potassium dysprosium neptunium selenide K2Dy2NpSe6 (C2/m) / r²SCAN+rVV10 / formation enthalpy: -1.92 eV atom⁻¹
hafnium palladium silicide Hf3Pd2Si4 (C2/m) / r2SCAN / formation enthalpy: -0.75 eV atom⁻¹
intermetallic LaMgIn2 (Fm-3m) / r2SCAN / formation enthalpy: -0.45 eV atom⁻¹
barium lanthanum niobium oxide Ba2LaNbO6 (Pn-3) / r2SCAN / formation enthalpy: -3.28 eV atom⁻¹
barium strontium bismuth oxide Ba2SrBiO6 (P2_1/c) / r2SCAN / formation enthalpy: -2.19 eV atom⁻¹
Cu2BiYSr2O7 (Ima2) / r2SCAN / formation enthalpy: -2.17 eV atom⁻¹
Ca10CO27P6 (P1) / r2SCAN / formation enthalpy: -3.07 eV atom⁻¹
AlCuAt4 (I-4) / r²SCAN+rVV10 / formation enthalpy: -0.34 eV atom⁻¹
RhZnTeO6 (P-31c) / r2SCAN / formation enthalpy: -1.09 eV atom⁻¹
intermetallic VWRh6 (P-6m2) / r2SCAN / formation enthalpy: -0.36 eV atom⁻¹
intermetallic Fe3Ni4 (I4/mmm) / r2SCAN / formation enthalpy: -0.03 eV atom⁻¹
gadolinium iodide GdI3 (R-3) / r²SCAN+rVV10 / formation enthalpy: -1.59 eV atom⁻¹; vs experimental value: formation enthalpy = -618 kJ/mol (hexagonal)